simple cubic Sn / r2SCAN meta-GGA / DOS within ~0.2 eV of EF: 0.538 states/eV per atom / mean Fermi velocity ⟨vF⟩: 13.51 10⁵ m/s
AgCsF3 (I4/mcm, tetragonal), +0.8% isotropic strain within the (001) plane / r2SCAN meta-GGA / DOS within ~0.2 eV of EF: 0.223 states/eV per atom / strain energy: 0.057 meV per atom / ⟨σ∥⟩ (tension positive): 0.402 GPa
AgAuPt2 (Pmm2, orthorhombic) / GGA-PBE / DOS within ~0.2 eV of EF: 0.462 states/eV per atom / mean Fermi velocity ⟨vF⟩: 7.016 10⁵ m/s
CuS (P4_2/mmc, tetragonal) / optB88-vdW / DOS within ~0.2 eV of EF: 0.406 states/eV per atom / mean Fermi velocity ⟨vF⟩: 5.967 10⁵ m/s
TiHfCN (R-3m), -2% uniaxial strain along [11-20] / GGA-PBE / DOS within ~0.2 eV of EF: 0.304 states/eV per atom
WC (P63mc), +1% biaxial strain in the (0001) plane / TPSS (remark: doubtful) / DOS within ~0.2 eV of EF: 0.415 states/eV per atom
In3Au (C2/m, monoclinic) / PW91 / DOS within ~0.2 eV of EF: 0.446 states/eV per atom
ZrWS2Te2 (P-6m2, hexagonal), +1.5% biaxial strain in (0001), no Poisson relaxation / rVV10 / DOS within ~0.2 eV of EF: 0.571 states/eV per atom
In4N3As (Pmm2, orthorhombic), under 10 GPa pressure / GGA-PBEsol / DOS within ~0.2 eV of EF: 0.103 states/eV per atom
Al2NiCo (P4/mmm, tetragonal), +1.2% isotropic strain within the (100) plane / GGA-PBEsol / DOS within ~0.2 eV of EF: 0.548 states/eV per atom / mean Fermi velocity ⟨vF⟩: 3.945 10⁵ m/s / strain energy: 2.160 meV per atom / ⟨σ∥⟩ (tension positive): 2.694 GPa
NiAs-type VP (P63/mmc) / GGA-PBE / DOS within ~0.2 eV of EF: 0.650 states/eV per atom / mean Fermi velocity ⟨vF⟩: 2.335 10⁵ m/s
Ni2PtTaSi4 (Pm, monoclinic) / DFT-LDA / DOS within ~0.2 eV of EF: 0.299 states/eV per atom
SnCuAg2 (Pmm2, orthorhombic), +0.5% uniaxial deformation along [001] / TPSS / DOS within ~0.2 eV of EF: 0.271 states/eV per atom
B2 NiMn (Pm-3m) / PW91 / DOS within ~0.2 eV of EF: 0.765 states/eV per atom / mean Fermi velocity ⟨vF⟩: 3.475 10⁵ m/s / spin polarization around the Fermi energy: -64.98 % / largest local spin magnetic moment μ_spin: 3.373 μ_B
AgNb (P4/mmm, tetragonal), -1.5% isotropic strain within the (001) plane / LAK / DOS within ~0.2 eV of EF: 0.825 states/eV per atom / mean Fermi velocity ⟨vF⟩: 5.893 10⁵ m/s
Nb2Ta2TeSe7, two-dimensional crystal / WC / DOS within ~0.2 eV of EF: 0.631 states/eV per atom
SiSn (P3m1, trigonal) / vdW-DF-cx / DOS within ~0.2 eV of EF: 0.164 states/eV per atom
SnSi2CGe2 (P3m1, trigonal) / r2SCAN meta-GGA / DOS within ~0.2 eV of EF: 0.248 states/eV per atom
AuCu3-type Sn3La / PBE+D3 (remark: doubtful) / DOS within ~0.2 eV of EF: 0.560 states/eV per atom / mean Fermi velocity ⟨vF⟩: 6.529 10⁵ m/s
PbSi2 (C2/m, monoclinic), +1.6% isotropic strain within the (001) plane / GGA-PBE / DOS within ~0.2 eV of EF: 0.089 states/eV per atom / strain energy: 4.330 meV per atom / ⟨σ∥⟩ (tension positive): 1.601 GPa
RhHfGe (P-62m, hexagonal) / r2SCAN meta-GGA / DOS within ~0.2 eV of EF: 0.573 states/eV per atom
Cu3Au-type Pt3Mn / WC / DOS within ~0.2 eV of EF: 0.828 states/eV per atom / spin polarization around the Fermi energy: 28.34 % / largest local spin magnetic moment μ_spin: 3.607 μ_B; vs experimental value: ordered moment = 3.64 μB (Cu3Au type, for Mn, ordered state)
Zn2RuSc (Fm-3m, cubic) / r2SCAN meta-GGA / DOS within ~0.2 eV of EF: 1.000 states/eV per atom / mean Fermi velocity ⟨vF⟩: 3.639 10⁵ m/s
VTi4CN4 (Immm, orthorhombic), +0.8% isotropic strain within the (001) plane / revPBE / DOS within ~0.2 eV of EF: 0.488 states/eV per atom